ionization of [Si(C₄H₅O₆)(OH)₃] in water to its conjugate base [Si(C₄H₄O₆)(OH)₃]⁻ and H⁺, ligand, in any protonation state: L-tartrate by ωB97M-V/C-PCM//B3LYP-D4 with no outer waters and a literature proton hydration energy (remark: the same calculation in ωB97M-V/SMD missed its lab check) => dissociation constant (pKa, 25 °C) 0.4
nonpolar o-phase (Pbcn) ZrO₂ (001) film with 6 layers of metal ions and vacuum on both sides, H₂O adsorbed on both surfaces at 2 per 28 Å² each, indexed to lattice parameters 5.0, 5.6 and 5.2 Å by HSE06 on r2SCAN+rVV10 geometries (remark: not checked against measurements; the Pbcn crystal isn't quite a minimum; it may have no barrier to the lower form; sensitive to the arrangement of H; only metastable) => vacuum-level difference ΔE_vac between the two sides (absolute value) 0.00 eV
the aqueous cleavage of the Si-O bond of Si(OSiH3)2(CH3)-OSiH3 (a cluster model of a low-k organosilicate) by HF, 3 further explicit waters, etchant at 1 mol/L, associative path by B3LYP-D4/C-PCM (remark: this method missed its lab check) => free-energy increase ΔG at 25 °C between the two states identified by ωB97M-V as setting the barrier 86.4 kJ mol⁻¹
non-crystalline In–Ga–Zn oxide with [In]:[Ga]:[Zn] = 1:2:1, Ga atom (bonded to 4 O; 3.42 Å from the defect) at interstitial H (charge +1; as a hydroxyl; nearest metals In at 2.7 Å, Ga at 2.9 Å, In at 2.9 Å, Ga at 3.2 Å and Ga at 3.3 Å) by r2SCAN (remark: not checked against measurements; a learned potential made the glass; includes a lasting rearrangement of the glass; without the cell's charged background, about 0.2 eV higher per unit of positive charge; with the core hole its sign may differ) => Ga 1s BE shift (initial state only) vs. mean Ga BE of the defect-free film 0.27 eV, initial-state Ga 1s core-level binding energy shift relative to the same atom in the defect-free structure -0.01 eV
gas-phase reaction Si(CH3)3(NHSi(CH3)3) + B(OH)(OSiH3)2 → Si(CH3)3(OB(OSiH3)2) + Si(CH3)3(NH2), second reactant: a molecular model of boron's hydroxyl; surface modeled: silica by PBE0-D3(BJ)//ωB97X-D3(BJ) (remark: not checked against measurements) => reaction enthalpy ΔHr (298 K) -41.2 kJ mol⁻¹
InGaZnO₄ quenched into the amorphous state at 270 K ps⁻¹, O atom (bonded to 2 In and 2 Ga; 3.33 Å from the defect) at an O vacancy holding one H (charge +1; as H on metal; the missing O was bonded to 2 In and 1 Zn; nearest metals Zn at 1.9 Å, In at 2.1 Å, In at 2.3 Å, Ga at 3.2 Å and Ga at 3.3 Å) by r2SCAN (remark: such values missed their lab check; a learned potential made the glass) => NQCC C_Q for ¹⁷O 3.36 MHz, EFG asymmetry parameter η 0.52
clean Cu(111) surface, reaction Hf(NEtMe)4 → Hf(NEtMe)3* + NEtMe* (Hf(NEtMe)4 = tetrakis(ethylmethylamido)hafnium) at a full inhibitor layer of butanethiol (bound by BuSH → C4H9S* + ½ H2; 6.1 per nm²), less one molecule per cell,, supercell area 1.48 nm², p_gas = 10 Pa by transition-state theory on r2SCAN+rVV10 (remark: not checked against measurements; a surface atom is drawn up, over an unknown barrier; from a constrained structure, not a true saddle; with estimated vibrations) => log10 of the forward prefactor in s⁻¹ at 250 °C, with the adsorbed state as the initial state 10.9, log k (base 10, k in s⁻¹) for the surface reaction from the adsorbed state at 250 °C -26.3
the reaction TiI4* → TiI3* + I* on Si-terminated C54-TiSi2(111) precovered with 10.3 Cl per nm², 1.36 nm² cell by optB88-vdW//rev-vdW-DF2 (remark: the same calculation in rev-vdW-DF2 missed its lab check on clean surfaces' barriers; the layer has a lower arrangement that the search missed; the surface itself rearranges; counts from the reactant's rearranged layer; the top may be too high, as its layer is in a higher form than the reactant's; may include a further rebuilding of the surface; it binds differently on the clean surface; the clean surface's value is doubtful) => ΔETS relative to the clean surface (gas-phase reference for both) 2.00 eV
gas-phase reaction e + ZrCl₄(C₂H₄) → C₂H₄⁺ + ZrCl₄ + 2e by PBE0-D3(BJ)//ωB97X-D3(BJ) (remark: not checked against measurements) => thermodynamic threshold (T = 0 K) 10.43 eV
reaction Rh(C2H4)2(Cp)* → Rh(cyclo[CCHCHCHCH])(C2H4)2* + H* on Rh(111) precovered with 5.1 H per nm², in-plane cell area 1.57 nm² by optB88-vdW//rev-vdW-DF2 (remark: the same calculation in rev-vdW-DF2 missed its lab check on clean surfaces' barriers) => intrinsic activation energy of the surface step, from the adsorbed reactant 0.58 eV, ΔETS relative to the clean surface (gas-phase reference for both) 0.04 eV
F at the symmetric [11̄00] tilt grain boundary with (112̄1) boundary plane in hcp Ru, 1 solute atom per 0.84 nm² by RPBE (remark: only its sign in r2SCAN was checked against measurements) => solute-induced change in the work of separation per solute atom in the Rice-Wang model, lowest-energy site on either fracture surface (negative = embrittling) -4.54 eV
non-crystalline In–Ga–Zn oxide with [In]:[Ga]:[Zn] = 2:1:1, O atom (bonded to 1 In, 1 Ga and 2 Zn; 3.04 Å from the defect) at an O vacancy holding two H (charge 0; as two H on metals; the missing O was bonded to 1 In, 1 Ga and 1 Zn; nearest metals Zn at 1.5 Å, Ga at 2.0 Å, In at 2.2 Å, Ga at 2.8 Å and Zn at 3.7 Å) by HSE06 on r2SCAN geometries (remark: such values missed their lab check; a learned potential made the glass) => NQCC C_Q for ¹⁷O -2.45 MHz
gaseous TiMeF, name: fluoro(methyl)titanium by ωB97X-D3(BJ) => internuclear separation R(Ti–C) 2.111 Å, internuclear separation R(Ti–F) 1.808 Å, θ_C-Ti-F 128 deg
a shorted capacitor of wurtzite ZnO (0001) between O-ended RuO2(101) electrodes, 8 cation planes thick, rutile RuO2 strained to fit the film, abrupt single-domain model by r2SCAN+rVV10 (remark: not checked against measurements) => εzz at the film center (relative to bulk at the same in-plane lattice) -0.5 %, average out-of-plane polar off-centering of cations relative to anions in the bulk 0.63 Å
first intermediate in the aqueous cleavage of the Ge-O bond of GeH(GeH3)2-OH (a cluster model of germanium) by HF2⁻, 3 further explicit waters, etchant at 1 mol/L, associative path; at this point: adduct by B3LYP-D4/C-PCM => d(Ge–O) for the bond to the leaving group 2.007 Å, germanium–fluorine distance in the new bond 2.185 Å, new bond–leaving group bond angle 174 deg
β-Si₃N₄ (No. 176), magnesium-on-silicon substitution, charge -1, spin 1/2, about Cs symmetry, nucleus: N with 3 Si at 1.74 to 1.77 Å, 2.85 Å from the atom with the most spin, mean of 2 alike by DD-PBE0 on HSE06 geometries => isotropic part of the nitrogen-14 hyperfine tensor 5.62 MHz, b(¹⁴N) in A∥ = a + 2b 4.61 MHz, ¹⁴N NQCC -1.56 MHz, Voronoi spin population of the atom 0.079 electrons
clean (100) surface of germanium with p(2×2) ordering of buckled dimers, surface Ge atom (bonded to 3 Ge, and to F of the adsorbate; 0.5 Å below the adsorbate-free surface's top heavy atom; one of 2 alike) beside reacted F2 (split into 2 × F (on Ge)), coverage 0.78 × 10¹⁴ cm⁻² by HSE06 ΔSCF on r2SCAN+rVV10 geometries (remark: a 3p hole stands in for the 3d one; other products may be lower) => binding energy Eb of the germanium 3d5/2 level with respect to the vacuum level of the surface without adsorbates (calibrated to one measured line) 34.38 eV, Ge 3d5/2 core-level shift with respect to the substrate line 0.56 eV
wurtzite GaN with Zn on 8.33% of the cation sites and Ti on 8.33% of the cation sites, (0001) film at -2% biaxial strain, one quasi-random Ga40Zn4Ti4N48 cell by r2SCAN (remark: not checked against measurements) => a-axis lattice parameter 3.139 Å, lattice parameter c 5.246 Å
hydrogenated amorphous silicon carbonitride (SiCN:H) with 39% H (modelled as Si36N22C28H54), reaction Si-N + H2S → Si-SH + H-N of one molecule with one Si-N bond, at one 1.77 Å bond picked for a low transition state, with the attacked Si bonded to 2 N and 2 C, and the leaving N to 1 H and 2 Si at angles of 116° and 118° to the bond by r2SCAN+rVV10 (remark: the glass is a bond-switching model; the attacked bond doesn't fully break) => change in zero-point energy on reaction (from the free molecule and the empty glass) 0.20 eV
Al₃Ta (No. 139), (101)-oriented surface, outer planes as cut: Al/Al/Ta/Al at depths of 0.0/0.9/1.8/2.6 Å, axes: 3.8 × 3.8 × 8.6 Å by r2SCAN+rVV10//rev-vdW-DF2 (remark: not checked against measurements) => work function 3.90 eV [experiment: Al3Ta (phase not stated): work function 3 eV (1500 K, approximate)]
clean Mo(110) surface, C atom (in C2H6N; bonded to 3 H and N; one of 2 alike) of the adsorbed product of the step SiMe3(NMe2) → SiMe3* + NMe2*, coverage 0.89 × 10¹⁴ cm⁻² by PBEsol ΔSCF on r2SCAN+rVV10 geometries (remark: its lab check passed, but had no case like this; the product may have lower forms) => binding energy of the C 1s photoemission line (zero at the Fermi level, calibrated using one measured line) 285.31 eV
aminated monoclinic HfO₂(001) with 3.8 nm⁻² of bridging NH₂ and 3.8 nm⁻² of bridging OH, etch step *Hf + *OH + HCl(g) + H2O(g) → *Hf-Cl + H2O(g) + H2O(g) (HCl turning OH into H2O, with H2O as the proton's relay), surface area of 1.06 nm² per cell by HSE06-D3(BJ)//r2SCAN+rVV10 (remark: not checked against measurements; the surface is metastable, as it has a lower form) => E_coads of both molecules before reaction (negative if bound) -0.82 eV, best-site net reaction energy including product desorption, relative to the separated reactants 0.53 eV
zinc-blende phase of Al₀.₆₇Sc₀.₃₃N in which magnesium substitutes for 8.33% of the cations and oxygen for 8.33% of the anions, σ = 0, single SQS configuration, Al₂₈Sc₁₆Mg₄N₄₄O₄ by r2SCAN (remark: not checked against measurements) => a-axis lattice parameter 4.556 Å
CH₃CO(ads) → CH₂CO(ads) + H(ads) on the Ir(111) surface by RPBE//rev-vdW-DF2 (remark: not checked against measurements) => reaction energy with each species adsorbed separately 0.49 eV
one F atom replacing one O atom in amorphous In-Ga-Zn oxide (In:Ga:Zn atomic ratio 2:3:1), 4-fold O site, pre-defect distances 1.94/2.06 Å to Ga and 2.23/2.37 Å to In by DD-PBE0 (remark: a learned potential made the glass; not checked against measurements; one site in one model) => trap depth Ec − Et (1+/1-) -0.43 eV
abstraction reaction MoO₂F₂ + CH₃ → MoO₂F + CH₃F in the gas phase by ωB97M-V//ωB97X-D3(BJ) (remark: this method missed its lab check on transition metals' reaction enthalpies) => reaction enthalpy ΔHr (298 K) 74.6 kJ mol⁻¹, reaction free energy ΔG at 100 °C and 1 bar 66.7 kJ mol⁻¹, reaction free energy ΔG at 200 °C and 1 bar 65.3 kJ mol⁻¹, reaction free energy ΔG at 300 °C and 1 bar 64.2 kJ mol⁻¹, reaction free energy ΔG at 400 °C and 1 bar 63.4 kJ mol⁻¹
OH-terminated amorphous SiO₂ (4.1 OH nm⁻²), Mo(CO)6 adsorbed on a full inhibitor layer of (dimethylamino)trimethylsilane (bound by SiMe3(NMe2) + H* → SiC3H9* + C2H7N; 2.8 per nm²), A = 1.45 nm² per cell by transition-state theory on ωB97M-V//r2SCAN+rVV10 (remark: not checked against measurements; one patch of a glass that a learned potential made; the slab has a lower form; with estimated vibrations) => Arrhenius E_des for intact molecular desorption at 250 °C 0.48 eV, base-10 logarithm of the rate constant for desorption of the intact molecule in s⁻¹ at 150 °C 10.6, base-10 logarithm of the rate constant for desorption of the intact molecule in s⁻¹ at 250 °C 11.8, base-10 logarithm of the rate constant for desorption of the intact molecule in s⁻¹ at 350 °C 12.5
free pair of neutral aluminum and niobium atoms, for the lowest-energy unrestricted determinant found by scalar-relativistic r2SCAN => net number of unpaired electrons at 1.1 Å 2, net number of unpaired electrons at 1.2 Å 2, net number of unpaired electrons at 1.3 Å 2, net number of unpaired electrons at 1.4 Å 2, net number of unpaired electrons at 1.5 Å 2, net number of unpaired electrons at 1.6 Å 2
diamond cubic Si (Fd-3m), Pt on Si's site, charge +1, spin 1/2, about C3v symmetry, nucleus: Si with 4 Si at 2.35 to 2.37 Å, 7.79 Å from the atom with the most spin, mean of 3 alike by PBEsol on HSE06 geometries (remark: the isotropic part lacks core polarization) => A_iso(²⁹Si) -11.5 MHz, ²⁹Si anisotropic hyperfine parameter b (with A∥ = a + 2b) -1.99 MHz
the gas-phase ion-pair formation e⁻ + NF2Br → NF2⁺ + Br⁻ + e⁻ by PBE0-D3(BJ)//ωB97X-D3(BJ) (remark: not checked against measurements) => thermodynamic threshold (T = 0 K) 9.38 eV
atomic Cl adsorbed on Ni/Si-terminated NiSi(010) (axes b < a < c) by rev-vdW-DF2 (remark: this method missed its lab check on binding energies) => Gibbs free energy change on adsorption (harmonic) at 200 °C and 10 Pa -2.64 eV, Gibbs free energy change on adsorption (harmonic) at 300 °C and 10 Pa -2.43 eV, Gibbs free energy change on adsorption (harmonic) at 400 °C and 10 Pa -2.23 eV
cyclo[CH(SiI)CHCHCHCH]* → Cp* + SiI* on Ni-terminated δ-Ni₂Si(100) (* = adsorbed, axes b < a < c) by harmonic transition-state theory on rev-vdW-DF2 (remark: this method missed its lab check on barriers; a bond is so stretched that an adsorbate may be little more than its pieces) => log10 of the backward rate constant in site⁻¹ s⁻¹ at 300 °C and unit coverages 6.7